crystal, space group, system, method, remark, result
rock-salt AgCl, Fm-3m, +2.25% shear strain between [110] and [001], PET-OMAD-S (machine-learned potential), -, ΔE vs. the undeformed cell 0.156 meV atom⁻¹; shearing stress 0.110 GPa
monoclinic lead metagermanate (PbGeO3), "Cm, #8", -2% uniaxial strain parallel to [100], DFT-LDA, -, "ΔE vs. the undeformed cell 1.183 meV atom⁻¹; uniaxial stress (+ tensile, − compressive) -0.942 GPa"
TaNbVN3, P-6, +3% biaxial strain in the (11-20) plane, PET-OMat-S (machine-learned potential), -, "ΔE vs. the undeformed cell 27.76 meV atom⁻¹; average in-plane normal stress (+ tensile, − compressive) 13.07 GPa"
monoclinic AlInYN3, "P2_1, #4", sheared by +2.4% between the [100] and [010] axes, DFT (PBE), -, ΔE vs. the undeformed cell 1.724 meV atom⁻¹; shearing stress 1.571 GPa
Zn2SSe, P-4m2, "+1.5% biaxial strain in the (110) plane, other dimensions held", PET-OMat-S (machine-learned potential), -, "ΔE vs. the undeformed cell 4.034 meV atom⁻¹; average in-plane normal stress (+ tensile, − compressive) 1.913 GPa"
orthorhombic VZrSi2, "Pmn2_1, #31", sheared by +3.6% between the [001] and [010] axes, PET-OMAD-S (machine-learned potential), -, ΔE vs. the undeformed cell 7.390 meV atom⁻¹; shearing stress 4.286 GPa
hexagonal Co3Ti3Ge2Si, "P-6, #174", -1.5% equibiaxial strain in (10-10), PET-OMat-S (machine-learned potential), -, "ΔE vs. the undeformed cell 5.549 meV atom⁻¹; average in-plane normal stress (+ tensile, − compressive) -4.380 GPa"
orthorhombic ordered Ba0.5Sr0.5TiO3, "Amm2, #38", +1.5% equibiaxial strain in (001), rigid-ion Morse (force field), doubtful, "ΔE vs. the undeformed cell 3.694 meV atom⁻¹; average in-plane normal stress (+ tensile, − compressive) 3.107 GPa"
ordered Hf0.5Ti0.5AsBr, -, "sheet, both in-plane lattice constants changed by +1%", DFT (PBE), -, ΔE vs. the undeformed cell 1.270 meV atom⁻¹; mean in-plane stress (σ_xx + σ_yy)/2 (negative in compression) 0.615 N/m
TiMoTe4, P-6m2, +3% biaxial strain in the (0001) plane, rev-vdW-DF2, doubtful, ΔE vs. the undeformed cell 17.05 meV atom⁻¹
rock-salt LiCl, Fm-3m, +1.5% biaxial strain in the (110) plane, r2SCAN meta-GGA, -, "ΔE vs. the undeformed cell 1.770 meV atom⁻¹; average in-plane normal stress (+ tensile, − compressive) 1.103 GPa"
tetragonal hafnium(IV) oxide, -, "(001) in-plane biaxial strain of +3%, no out-of-plane cell relaxation", rSCAN, -, "ΔE vs. the undeformed cell 37.06 meV atom⁻¹; average in-plane normal stress (+ tensile, − compressive) 17.54 GPa"
Mo4AlS8, F-43m, +0.75% biaxial strain in the (001) plane, MACE-MPA-0 (machine-learned potential), -, "ΔE vs. the undeformed cell 0.924 meV atom⁻¹; average in-plane normal stress (+ tensile, − compressive) 1.079 GPa"
tetragonal ordered PbS0.2Se0.2Te0.6, "I4mm, #107", "uniaxial strain ∥ [001]: +1.6%, transverse dimensions constant", GFN1-xTB (tight binding), -, "ΔE vs. the undeformed cell 1.822 meV atom⁻¹; uniaxial stress (+ tensile, − compressive) 1.109 GPa"
kyawthuite (bismuth antimonate), "C2/c, #15", "(001) in-plane biaxial strain of +2%, no out-of-plane cell relaxation", PET-OMat-S (machine-learned potential), -, "ΔE vs. the undeformed cell 8.464 meV atom⁻¹; average in-plane normal stress (+ tensile, − compressive) 4.616 GPa"
monoclinic Ni4ZrSrP4, "C2/m, #12", "(100) in-plane biaxial strain of -1.5%, no out-of-plane cell relaxation", PET-OMat-S (machine-learned potential), -, "ΔE vs. the undeformed cell 6.076 meV atom⁻¹; average in-plane normal stress (+ tensile, − compressive) -4.852 GPa"
monoclinic AgHgPd2, "C2/m, #12", +2% equibiaxial strain in (010), PW91, doubtful: it includes the strain energy of another functional's geometry, ΔE vs. the undeformed cell 6.485 meV atom⁻¹
trigonal ordered Ga0.5Al0.5N, "P3m1, #156", +1% equibiaxial strain in (0001), BLYP, -, "ΔE vs. the undeformed cell 2.834 meV atom⁻¹; average in-plane normal stress (+ tensile, − compressive) 4.006 GPa"
T′-La2CuO4, I4/mmm, +3.6% uniaxial strain along [110], PET-OMat-S (machine-learned potential), -, "ΔE vs. the undeformed cell 13.46 meV atom⁻¹; uniaxial stress (+ tensile, − compressive) 8.245 GPa"
orthorhombic ordered WS0.5Se1.5, "Pmn2_1, #31", sheared by +1.8% between the [100] and [010] axes, r2SCAN+D3(BJ), -, ΔE vs. the undeformed cell 0.337 meV atom⁻¹; shearing stress 0.301 GPa
chalcopyrite CGSe, -, +0.5% uniaxial strain parallel to [110], DFT (PBEsol), -, "ΔE vs. the undeformed cell 0.141 meV atom⁻¹; uniaxial stress (+ tensile, − compressive) 0.423 GPa"
zinc blende Si0.5Ge0.5, -, +1% uniaxial strain parallel to [111], PET-OMAD-S (machine-learned potential), -, "ΔE vs. the undeformed cell 1.046 meV atom⁻¹; uniaxial stress (+ tensile, − compressive) 1.487 GPa"
orthorhombic AuKS5, "Ibam, #72", sheared by +1.2% between the [010] and [001] axes, PET-OMat-S (machine-learned potential), -, ΔE vs. the undeformed cell 0.035 meV atom⁻¹; shearing stress 0.036 GPa
NbWS3Se, -, "sheet, uniaxial strain ε_yy = +0.75%, y in-plane and ⊥ shortest lattice vector", PET-OMat-S (machine-learned potential), -, "ΔE vs. the undeformed cell 0.484 meV atom⁻¹; σ_2D (uniaxial, tensile positive) 0.673 N/m"